With MACE-MPA-0 (machine-learned potential), we obtain for Al₂CuCo₂Ir [P4̄m2, No. 115] (remark: not the ground state; without LO-TO splitting) an ω_max(Γ) of 376 cm⁻¹. Calculations on strontium nitride chloride [R3̄m, No. 166] (-4.5% biaxial strain parallel to (0001)) with DFT-PBEsol yield a strain energy of 35.49 meV/atom and a mean in-plane stress (negative in compression) of -5.864 GPa.